Si₂Ge-back-bonded Ge dangling bond near the interface of SiO2 with strain-free Si0.25Ge0.75(001), 1.4 Å into the Si0.25Ge0.75 from interface 1, total charge 0, reaction: Ge• + HF → Ge-F + H / LC-ωPBE (remark: one path at one site in one model; the released atom ends up bonded, not free; not checked against measurements) / energy of the initial state relative to the neutral dangling bond alone and HF in the gas -0.11 eV / energy of the transition state relative to the neutral dangling bond alone and HF in the gas 1.74 eV / reaction energy from separated reactants to separated products 1.17 eV
free pair of neutral cesium and mercury atoms, lowest electronic state found, relative to the separate atoms / scalar-relativistic LDA (remark: not checked against measurements) / interaction energy (2.6 Å apart) 1.246 eV / interaction energy (2.8 Å apart) 0.584 eV / interaction energy (3 Å apart) 0.188 eV / interaction energy (3.25 Å apart) -0.067 eV / interaction energy (3.5 Å apart) -0.175 eV / interaction energy (3.75 Å apart) -0.208 eV
the gas-phase dissociation OsOCl → OsO + Cl / PBE0-D3(BJ)//ωB97X-D3(BJ) (remark: not checked against measurements; a ground state's spin is unsure; lacks the spin-orbit correction) / bond dissociation energy at 0 K 4.49 eV
gallium impurity at the CSL Σ5 (310)[001] symmetric tilt boundary in fcc copper, substituting on the most open Cu site, one solute atom per 0.81 nm² / DFT (r2SCAN) (remark: this method missed its lab check) / segregation energy from a substitutional site in bulk Cu (negative if bound) -0.15 eV
thermal ALD of PtSi on Si-terminated PtSi(011) (axes b < a < c) from Pt(CH3)3Cp, then SiH4, then H2, doses: 10 Pa for 2 s then 100 Pa for 10 s then 100 Pa for 10 s, with 5 s purges / a mean-field microkinetic model on optB88-vdW//rev-vdW-DF2 (worse than guessing on published processes) (remark: this model missed its lab check; the model has no sink for the precursor's carbon, so any that stays limits growth; saturation is unsure, as dense layers rebuild the surface; no growth of PtSi, with solid SiC favoured; that may be false, as this functional puts deposition too far uphill) / net Pt growth per cycle (100 °C) 0.00 atoms/nm² / net Si growth per cycle (100 °C) 0.00 atoms/nm² / net Pt growth per cycle (200 °C) 0.00 atoms/nm² / net Si growth per cycle (200 °C) 0.00 atoms/nm² / net Pt growth per cycle (300 °C) 0.00 atoms/nm² / net Si growth per cycle (300 °C) 0.00 atoms/nm²
a-Al2O3 with an OH site density of 7.2 sites/nm², reaction MoCl5 → MoCl4* + Cl* at a full inhibitor layer of butylphosphonic acid (bound by BuPO3H2 + OH* → PC4H10O3* + H2O; 5.4 per nm²), less one molecule per cell,, 1.11 nm² cell, gas at 10 Pa / transition-state theory on HSE06-D3(BJ)//r²SCAN+rVV10 (remark: not checked against measurements; a surface atom is drawn up, over an unknown barrier; an unconfirmed saddle; one patch of a glass that a learned potential made; the product can fall back, so it assumes a further step that takes 1 s; the reference layer relaxed to a lower form; the slab has a lower form; with estimated vibrations) / log10 of the net rate per site in s⁻¹, ignoring competing reactions (250 °C) -9.6 / log10 of the net rate per site in s⁻¹, ignoring competing reactions (400 °C) -7.9 / log10 of the net rate per site in s⁻¹, ignoring competing reactions (550 °C) -7.4
elementary step *CH3CH(CH2)O → *CH3CH(CH)O + *H on the Si/Ti-terminated (131) facet of TiSi2 (C54 structure, a < b < c) / RPBE//rev-vdW-DF2 / activation barrier from the adsorbed reactant 1.04 eV
amorphous HfO2 and amorphous SiO2 between TiN(001) electrodes with 1.7 more O per nm², Hf atom (bonded to 1 N at 1.96 Å and 5 O at 2.09 to 2.33 Å; 1.9 Å from the defect's centre; 3.5 Å into the amorphous HfO2 from the electrode's outer plane) at an O vacancy (2.1 Å into the amorphous HfO2 from the electrode's outer plane) in a stack / DFT (r2SCAN) (remark: one small model of the interface; includes a wider rearrangement of the stack; atoms move off their sites) / Bader charge of Hf (ground state) 2.61 e
indium and niobium co-doped ZrO2, monoclinic P21/c polymorph, 3.12% and 3.12% of cation sites respectively, stress-free, one quasi-random Zr30InNbO64 cell / DFT-PBEsol (remark: not checked against measurements) / theoretical band gap (counting any defect levels) 3.1 eV
the Al adatom on Al/Li-terminated L12 Al3Li(110), top atoms shifted to the lowest form found in the cut's own cell / RPBE + transition-state theory with r²SCAN vibrations (remark: the same calculation in r2SCAN missed its lab check on pure metals' adatoms; its lowest form is Al on Li's site plus Li adatom; this form of the face wouldn't be stable in equilibrium) / log10 of the defect's own diffusion coefficient in cm²/s at 300 °C (across [001]) -5.7 / log10 of the surface mass-transport diffusivity δD in cm³/s at 100 °C (across [001], stoichiometric crystal) -20.3 / log10 of the surface mass-transport diffusivity δD in cm³/s at 300 °C (across [001], stoichiometric crystal) -16.3 / log10 of the surface mass-transport diffusivity δD in cm³/s at 400 °C (across [001], stoichiometric crystal) -15.2
Si(001)-(2×1):H, reaction Si2H6(g) + H* → Si2H5* + H2(g) (exchange with a surface group; the molecule's Si atom gives one of its own H atoms to the leaving group, and takes the surface's) at a surface Si atom, 2.36 nm² cell / ωB97M-V//r²SCAN+rVV10 (remark: not checked against measurements) / adsorption energy before reaction (negative if bound) -0.49 eV / reaction energy (from the separated reactants to the separated products) -0.29 eV / reaction energy (from the separated reactants to the adsorbed products, before desorption) -0.37 eV / desorption energy of the gaseous product 0.08 eV
a-HfO2 with an OH site density of 6.7 sites/nm², reaction O-H* + MoOF4 → O-MoOF3* + HF, 1.19 nm² cell, gas at 10 Pa / transition-state theory on ωB97M-V//r²SCAN+rVV10 (remark: r2SCAN+rVV10 missed its lab check on sticking probabilities; one patch of a glass that a learned potential made; the products lie above the transition state; the saddle covers only part of the step) / log10 of the reverse rate constant in s⁻¹ (250 °C) 12.3 / log10 of the reaction probability per collision (250 °C) 0.0